Crystal, Space group, System, Method, Remark, Work function φ [eV]
CeCoC2, Cc, "(010) surface, 13.0 Å film", HISS, doubtful: this k-mesh is coarse for a metal, 2.9